Simulation summary

bare (100) face of TiN, reaction [C4H9S]* + Mo(NtBu)2(NMe2)2 → NMe2* + [C4H9S]Mo(NtBu)2(NMe2) (Mo(NtBu)2(NMe2)2 = bis(tert-butylimido)bis(dimethylamido)molybdenum) at a full inhibitor layer of butanethiol (bound by BuSH → C4H9S* + ½ H2; 5.6 per nm²), less one molecule per cell,, 1.78 nm² cell / optB88-vdW//r2SCAN+rVV10 (remark: not checked against measurements; from a constrained structure, not a true saddle; its electronic state is in doubt; the reference layer relaxed to a lower form) / activation energy from the adsorbed state: 6.10 eV
rutile (TiO2), H-H pair (H_i–H_i), charge +1, spin 1/2, about C1 symmetry, nucleus: Ti with 6 O at 1.87 to 2.03 Å, 2.87 Å from the atom with the most spin / PBEsol on HSE06 geometries (remark: this charge is never the stable one) / site spin magnetisation (Voronoi-cell integration): 0.106 electrons
the gas-phase dissociative electron attachment e⁻ + CFClBrI → CFBrI⁻ + Cl / B2GP-PLYP-D3(BJ)//ωB97X-D3(BJ) (remark: not checked against measurements) / 0 K thermochemical threshold energy: 0.73 eV
Si2N2O (No. 36), O vacancy defect, charge +1, spin 1/2, about Cs symmetry, nucleus: Si with 1 O at 1.62 Å and 3 N at 1.71 to 1.75 Å, 3.0 Å from the atom with the most spin, mean of 2 alike / DD-PBE0 on HSE06 geometries (remark: this charge is never the stable one; the isotropic part lacks core polarization) / isotropic hyperfine interaction with the ²⁹Si nucleus: -7.84 MHz / anisotropic ²⁹Si hyperfine constant b (A∥ = a + 2b): -0.93 MHz
Sc-substituted wurtzite GaN (50% of all cation sites) with neighboring c-plane cation layers filled one by one, stress-free, Ga24Sc24N48 cell, single domain / r2SCAN+rVV10 / frozen-ion piezoelectric constant e33: -0.93 C/m2 / internal-strain term of e33: 2.14 C/m2 / clamped-ion elastic constant C33: 330 GPa
Rh2Si(110) surface (No. 62), outer planes as cut: Rh/Si/Si/Rh at depths of 0.0/0.2/0.4/0.6 Å, axes: 5.5 × 3.9 × 7.4 Å / optB88-vdW//rev-vdW-DF2 (remark: not checked against measurements) / work function φ: 4.80 eV
W(110) (clean surface), reaction Mo(CO)6 → Mo(CO)5* + CO* at a full inhibitor layer of ethanethiol (bound by EtSH → C2H5S* + ½ H2; 6.1 per nm²), less one molecule per cell,, 1.48 nm² cell, gas at 10 Pa / transition-state theory on rev-vdW-DF2//r2SCAN+rVV10 (remark: not checked against measurements; from a constrained structure, not a true saddle; the inhibitors move aside, over an unknown barrier; the top may be a constrained point on the way into the layer; with estimated vibrations) / Ea(from adsorbed state, 250 °C) in the Arrhenius rate law: 0.28 eV / log10 k_fwd (k_fwd in s⁻¹, adsorbed reactant) at 250 °C: 9.4 / log10 of the reaction probability per impingement at T = 250 °C: -6.0
wurtzite AlN with Zn on 25% of the cation sites and Hf on 25% of the cation sites, stress-free, one quasi-random Al24Zn12Hf12N48 cell / DFT-PBEsol (remark: the same calculation in r2SCAN+rVV10 missed its lab check) / kt²: 24.6 %
tetragonal (P42/nmc) ZrO2 with Sr on 6.25% of the cation sites and compensating vacancies on 3.12% of the O sites, with the dopants filling adjacent cation planes in turn, normal to the polar phase's b axis, stress-free, Zr30Sr2O62 cell / DFT (LDA) (remark: not checked against measurements) / mean high-frequency relative permittivity: 5.43
amorphous 5:1:6 indium-gallium-zinc oxide, O atom (bonded to 2 In and 2 Zn; 3.41 Å from the defect) at an O vacancy (charge 0; the missing O was bonded to 1 In and 3 Zn; nearest metals In at 1.5 Å, Zn at 1.8 Å, Zn at 1.9 Å, Zn at 2.6 Å and Zn at 3.0 Å) / DFT (r2SCAN) (remark: such values missed their lab check; a learned potential made the glass) / ¹⁷O NMR quadrupolar coupling parameter C_Q: 0.82 MHz / quadrupolar asymmetry: 0.62
clean GaAs(001)-β2(2×4), strained by −3.0% in its plane, reaction 2 As (top layer) → As2(g) + a dimer vacancy (desorption of a group V dimer) at the two atoms of one dimer (bare As and bare As), the dimer is a top one, 2.40 nm² cell / rev-vdW-DF2//r2SCAN+rVV10 (remark: not checked against measurements; for the first to leave a perfect terrace) / energy change of reaction, final state = separated products: 3.00 eV
m-HfO2, substitutional Ru impurity at the Hf site, charge -3, spin 1/2, about C1 symmetry, nucleus: Ru with 4 O at 2.02 to 2.13 Å and 1 Hf at 2.67 Å, part of the defect and with the most spin / PBEsol on HSE06 geometries (remark: transition-metal guests' couplings missed their lab check; this charge is never the stable one; the orbital term is left out, and may be large) / isotropic HFCC of ¹⁰¹Ru: -193 MHz / b(¹⁰¹Ru) [A∥ = a + 2b]: -26.9 MHz